First-principles data

1. gallium(III) antimonide (F$\bar{4}$3m, No. 216), substitutional Si on the Ga sublattice at an anti-phase boundary on (110), charge +1, relative to its site in the bulk: r²SCAN (VASP) (remark: not checked against measurements) site energy (1.0 Å from the fault's middle, beside 1 Ga and 3 Sb) -0.205 eV, site energy (3.3 Å from the fault's middle, beside 4 Sb) 0.017 eV, site energy (5.4 Å from the fault's middle, beside 4 Sb) -0.011 eV
2. LiBi (P4/mmm), averaged over orientations, single crystal with fully diffuse surfaces: r²SCAN + SOC + a Boltzmann size-effect model (remark: not checked against measurements; its bulk resistivity comes from a calculation that missed its lab check) square-wire resistivity at 295 K (5 nm wide) 52.9 μΩ cm, square-wire resistivity at 295 K (10 nm wide) 37.3 μΩ cm, square-wire resistivity at 295 K (20 nm wide) 29.7 μΩ cm, square-wire resistivity at 295 K (50 nm wide) 25.4 μΩ cm
3. gas-phase dissociation TaPhF4⁻ → TaPhF3 + F⁻: ωB97M-V//ωB97X-D3(BJ) (remark: not checked against measurements) dissociation energy at 0 K 4.00 eV
4. isolated Cu atom on free-standing monolayer 1H-MoS$_{2}$ with one ring bounded by three vacant S columns, at the transition state for passing through: r²SCAN+rVV10 distance from the sheet's mid-plane 0.00 Å, Bader charge of Cu -0.46 e, Hirshfeld moment of Cu 0.06 μB, net spin moment 1 μB, shortest Cu-Mo distance 2.25 Å, deformation energy of the sheet 1.20 eV
5. gas-phase dipolar dissociation e⁻ + MoF$_{5}$(SH) → MoF$_{5}$⁻ + SH⁺ + e⁻: B2GP-PLYP-D3(BJ)//ωB97X-D3(BJ) (remark: not checked against measurements) thermochemical threshold energy at 0 K 8.51 eV
6. TiN(100) (clean surface), MoOCl4 adsorbed on a full inhibitor layer of butanal (bound by butanal → C4H7O* + ½ H2; 5.6 per nm²), less one molecule per cell,, 1.78 nm² cell: rev-vdW-DF2//r²SCAN+rVV10 (remark: not checked against measurements; its electronic state is in doubt; the adsorbed precursor is ionized, so this holds only at about one per cell) molecular adsorption energy (negative if bound) -1.32 eV
7. intermetallic Zr$_{5}$Rh$_{2}$In$_{4}$ (Pbam, No. 55), r2SCAN structure, axes c < a < b: DFT-HSE06 mean Fermi velocity 5.77 ×10⁵ m/s
8. freestanding (101)-oriented ZrO$_{2}$ thin film 12 cation layers thick, cut from the ferroelectric orthorhombic Pca2_1 phase, polar axis c, 1×2 cell, with 1 × (O²⁻ added on the positive face and O²⁻ taken off on the negative face) per 74 Å² cell: one-shot HSE06 on r²SCAN+rVV10 orbitals and geometries (remark: not checked against measurements; the k-mesh can miss a band edge) ionisation energy (polarization's positive face) 7.40 eV, ionisation energy (polarization's negative face) 6.81 eV, electron affinity (polarization's positive face) 2.45 eV, electron affinity (polarization's negative face) 1.86 eV, calculated band gap (counting any surface states) 4.95 eV
9. amorphous GeS$_{2}$ network, reaction S-S + HF → S-F + H-S of one molecule with one S-S bond, at one 2.02 Å bond picked for a low product and as typical, with the attacked S bonded to 1 S and 1 Ge, and the leaving S to 1 S and 1 Ge at an angle of 105° to the bond: r²SCAN on r²SCAN+rVV10 geometries (remark: barely checked against measurements; a learned potential made the glass; probably about 0.2 eV too low, to judge by coupled cluster on molecules) transition-state energy (relative to the free gas and the empty glass) 2.47 eV, activation barrier (from the molecule's lowest state beside the bond) 2.71 eV
10. Al(CH3)Cl2 adsorbed on Al-terminated Al3Ta(110): RPBE//rev-vdW-DF2 (remark: the same calculation in rev-vdW-DF2 missed its lab check on binding energies) harmonic free energy of adsorption at 10 Pa (200 °C) 0.16 eV, harmonic free energy of adsorption at 10 Pa (300 °C) 0.42 eV, harmonic free energy of adsorption at 10 Pa (400 °C) 0.68 eV
11. Si(111) with 100% of its topmost atoms present as Si–H (one H each), band of the bend of SiH bonded to three Si (18 modes per cell), 1.2 nm² cell: DFT-PBEsol harmonic wavenumber (intensity-weighted mean) 589 cm-1
12. a-InGaZnO$_{4}$ obtained at a quenching rate of 3 K ps⁻¹, Ga atom (bonded to 4 O; 3.55 Å from the defect) (the higher in coupling of 2 such) at interstitial H (charge +1; as a hydroxyl; nearest metals Zn at 2.4 Å, In at 2.7 Å, Zn at 2.9 Å, Ga at 3.0 Å and Zn at 3.0 Å): DFT-r2SCAN (remark: such values missed their lab check; a learned potential made the glass; includes a lasting rearrangement of the glass) quadrupole coupling C_Q of ⁷¹Ga 22.9 MHz, field-gradient asymmetry η 0.69
13. Si-Si cleavage reaction between F⁻(aq) and the SiH$_{2}$(OH)-SiH$_{2}$OH cluster model of silicon, 3 further explicit waters, etchant at 1 mol/L, associative path: DLPNO-CCSD(T)/CBS//B3LYP-D4 plus ωB97M-V/SMD solvation (remark: this method missed its lab check; the change with temperature is unreliable) log10 of the Eyring rate per bond in s⁻¹ (80 °C, 1 mol/L of etchant) 0.3
14. free pair of neutral manganese and ruthenium atoms, lowest electronic state found, relative to the separate atoms: scalar-relativistic CCSD(T) (remark: not checked against measurements) interaction energy (0.8 Å apart) 297.9 eV, interaction energy (0.9 Å apart) 172.5 eV, interaction energy (1 Å apart) 101.6 eV, interaction energy (1.1 Å apart) 59.67 eV, interaction energy (1.2 Å apart) 34.32 eV, interaction energy (1.3 Å apart) 19.24 eV
15. clean In$_{2}$O$_{3}$(111) (bixbyite, space group Ia-3), Mo atom (in ClMoO2; bonded to 2 O and Cl, and to O of the surface) of the adsorbed product of the step MoO2Cl2 → MoO2Cl* + Cl*, coverage 0.56 per nm²: PBEsol ΔSCF on r²SCAN+rVV10 geometries (remark: its lab check passed, but had no case like this; its calibration, in a metal, may not carry over; the product may have lower forms; less sure, as electrons probably drifted into a level that the hole pulls down; functionals disagree widely; less sure for a transition metal in a compound) core-level Mo 3d5/2 binding energy (from the vacuum level of the adsorbate-free surface, calibrated to one measured line) 237.26 eV
16. V_O near the a-Al$_{2}$O$_{3}$/a-SiO$_{2}$ interface, 2.1 Å into the amorphous Al2O3 from interface 2, at a site bonded to 3 Al: DFT-r2SCAN (remark: one site in one model; a metastable level in HSE06; includes a wider rearrangement of the stack; the same calculation in HSE06 missed its lab check) transition level above valence band of amorphous Al2O3 (+1/0) 1.73 eV
17. gas-phase reaction Rh(EtCp)(CO)2 → Rh(EtCp)(CO) + CO: a collision-limit estimate on r²SCAN-D4//PBE0-D3(BJ) with Lindemann falloff (remark: not checked against measurements; the program warned about an electronic state; a ground state's spin is unsure) log10 of an upper bound on the rate constant in s⁻¹ (300 °C, in 100 Pa of N2) -4.5
18. beta-gallium sesquioxide (C2/m, No. 12), nitrogen incorporated on the oxygen sublattice, on the 4i site with 3 Ga neighbours at a mean 1.87 Å: r²SCAN with HSE06 band edges (remark: this method missed its lab check on levels) zero phonon line (hole capture at charge -1) 3.03 eV, relaxation energy (hole capture at charge -1) 1.01 eV, mean phonon energy (hole capture at charge -1) 57 meV, lower bound on the Huang Rhys factor (hole capture at charge -1) 17.7, classical barrier to nonradiative capture (hole capture at charge -1) 1.02 eV, emission width at 300 K (hole capture at charge -1) 0.63 eV
19. zircon-type hafnium(IV) silicate, hafnium vacancy defect, net spin 1 μB at charge -1 and 0 μB at charge -2: HSE06 + one-dimensional multiphonon theory (remark: one charge is never the lowest (negative U); the carrier changes its orbital on the way; from an extrapolated curve; near or past the s-wave limit, so it only shows fast capture; such values missed their lab check badly, and real capture can be far faster) direct multiphonon capture cross-section at 300 K (hole capture at charge -2) 5.5e-13 cm², direct multiphonon capture cross-section at 150 K (hole capture at charge -2) 9.6e-13 cm², direct multiphonon capture cross-section at 450 K (hole capture at charge -2) 4.2e-13 cm², direct multiphonon capture coefficient at 300 K (hole capture at charge -2) 3.4e-06 cm³/s, activation energy of the capture cross-section near 300 K (hole capture at charge -2) -0.02 eV
20. amorphous In-Zn oxide (In:Zn = 1:5), Zn atom (bonded to 4 O; 3.21 Å from the defect) at an O vacancy (charge +2; the missing O was bonded to 4 Zn; nearest metals Zn at 1.7 Å, Zn at 2.1 Å, Zn at 2.9 Å, Zn at 2.9 Å and Zn at 3.0 Å): HSE06 on r²SCAN geometries (remark: such values missed their lab check; a learned potential made the glass) quadrupole coupling C_Q of ⁶⁷Zn 21.0 MHz
21. geminal-silanol-terminated α-quartz SiO$_{2}$(0001) (9.7 OH nm⁻²), etch step (*O)SiCl3 + HF(g) → *OH + SiCl3F(g) (HF breaking the last Si-O back bond; once the site has reacted with 1 HCl), 1.44 nm² cell: r²SCAN+rVV10 zero-point correction to the activation barrier (from the adsorbed state) -0.09 eV, zero-point correction to the transition-state energy (relative to the separated reactants) -0.01 eV, zero-point correction to the adsorption energy before reaction 0.08 eV, zero-point correction to the reaction energy (from the separated reactants to the separated products) 0.08 eV
22. HfF$_{4}$ in amorphous form, reaction Hf* + 4 F* + 2 PMe3(g) → Hf vacancy + HfF4(PMe3)2(g) at a top Hf atom (originally bonded to 6 F), 1.39 nm² cell: r²SCAN+rVV10 (remark: not checked against measurements; one site of one small amorphous model) overall reaction energy per atom removed 1.22 eV
23. rutile (titanium(IV) oxide), aluminum incorporated on the titanium sublattice, charge -1: DFT-r2SCAN (remark: such values missed their lab check) initial-state O 1s binding-energy shift from the perfect crystal (mean over 4 atoms 1.9 Å from the defect's centre, the lower in value of 2 sorts there) -0.24 eV, initial-state O 1s binding-energy shift from the perfect crystal (mean over 2 atoms 1.9 Å from the defect's centre, the higher in value of 2 sorts there) -0.14 eV, initial-state O 1s binding-energy shift from the perfect crystal (mean over 4 atoms 3.5 Å from the defect's centre) -0.02 eV, initial-state O 1s binding-energy shift from the perfect crystal (mean over 2 atoms 5.4 Å from the defect's centre) -0.08 eV
24. alpha-aluminum(III) oxide (R$\bar{3}$c, No. 167), pair made of an oxygen vacancy defect and chlorine incorporated on the oxygen sublattice, in its lowest form at each charge: DFT-HSE06 (remark: not checked against measurements) change in formation energy at a hydrostatic volume change of -1.5% (charge +1, Fermi level at the valence band top) 247 meV, change in formation energy at a hydrostatic volume change of +1.5% (charge +1, Fermi level at the valence band top) -249 meV, change in formation energy at -2% biaxial strain in the (001) plane (charge +1, Fermi level at the valence band top) 568 meV, change in formation energy at +2% biaxial strain in the (001) plane (charge +1, Fermi level at the valence band top) -384 meV, change in formation energy at -1% strain under uniaxial stress along [100] in the most favourable orientation (charge +1, Fermi level at the valence band top) 68 meV, change in formation energy at +1% strain under uniaxial stress along [100] in the most favourable orientation (charge +1, Fermi level at the valence band top) -86 meV
25. SnF$_{4}$ bulk (I4/mmm), etch reaction SnF4(s) + HNMe2(g) → SnF3(NMe2)(g) + HF(g): ωB97M-V//r²SCAN+rVV10 (remark: only r2SCAN+rVV10 has a lab check's verdict) overall reaction energy per atom removed 2.25 eV
26. adsorbate-free Cu(111) surface, ordered monolayer of the thiol C11H22S (R-SH → RS* + ½ H2, R = undec-10-enyl), 3.64 molecules per nm², 1 per cell: BEEF-vdW on rev-vdW-DF2 geometries (remark: this kind of calculation missed its lab check; without the metal adatoms that real thiolates bind; such changes were mostly too negative) change in work function on coating -0.64 eV
27. Au_6 cluster on monolayer WS$_{2}$, lowest flat-lying form: r²SCAN+rVV10 (remark: the flat form isn't level) shortest Au-Au distance within the cluster 2.64 Å, shortest distance to a surface S atom 2.45 Å, net Bader charge on the cluster -0.03 e, net Hirshfeld spin moment on the cluster 0.0 μB, adhesion energy against the free cluster frozen in this shape (positive if bound) 2.60 eV
28. TS1 for cleavage of the Si–N bond of SiF$_{3}$–N(SiH$_{3}$)$_{2}$ (silicon nitride cluster model) by aqueous HCl, 3 further explicit waters, etchant at 1 mol/L, its parts already together, associative path; at this point: Si-O forms: ωB97M-V/SMD//B3LYP-D4 Si-N Wiberg bond order (bond to the leaving group) 0.79, intrinsic atomic orbital charge on the central Si 2.00 e, intrinsic atomic orbital charge on the leaving N -1.35 e, Si-O Wiberg bond order (forming bond) 0.24
29. splitting of the silicon model compound Si(OH)F$_{2}$-SiH$_{3}$ at the Si-Si bond by the OH⁻ anion in water, 3 further explicit waters, etchant at 1 mol/L, associative path: LC-ωPBE-D3(BJ)/SMD//B3LYP-D4 (remark: this method missed its lab check) Gibbs energy of the reactant complex relative to the separated reactants (25 °C) -25.9 kJ/mol, Gibbs energy of the first transition state relative to the separated reactants (Si-O forms and 2 H transfers, 25 °C) 24.0 kJ/mol, Gibbs energy of the intermediate relative to the separated reactants (adduct, 25 °C) -44.9 kJ/mol, Gibbs energy of the second transition state relative to the separated reactants (Si-Si breaks and H transfer, 25 °C) 20.5 kJ/mol, Gibbs energy of the product complex relative to the separated reactants (25 °C) -151.5 kJ/mol
30. gas-phase reaction Cu(nacnac)(PF3) → Cu(nacnac) + PF3, nacnac: N,N'-dimethyl-2,4-pentanediiminato: a collision-limit estimate on CCSD(T)//PBE0-D3(BJ) (remark: not checked against measurements) log10 of an upper bound on the high-pressure rate constant in s⁻¹ (200 °C) 5.3, log10 of an upper bound on the high-pressure rate constant in s⁻¹ (300 °C) 7.5, log10 of an upper bound on the high-pressure rate constant in s⁻¹ (400 °C) 9.1
31. second intermediate in the aqueous cleavage of the Si-O bond of SiF3-OSi(OH)2F (a cluster model of SiO2) by water (helped by H3PO4), 3 further explicit waters, etchant at 1 mol/L, associative path; at this point: adduct: ωB97M-V/SMD//B3LYP-D4 Si-O Wiberg bond order (bond to the leaving group) 0.66, intrinsic atomic orbital charge on the central Si 2.02 e, intrinsic atomic orbital charge on the leaving O -1.02 e
32. the gas-phase dissociative ionization e⁻ + Ni(CO)3 → Ni(CO)2⁺ + CO + 2 e⁻: PBE0-D3(BJ)//ωB97X-D3(BJ) (remark: not checked against measurements; the double hybrid and the other functionals disagree) thermochemical threshold energy at 0 K 8.96 eV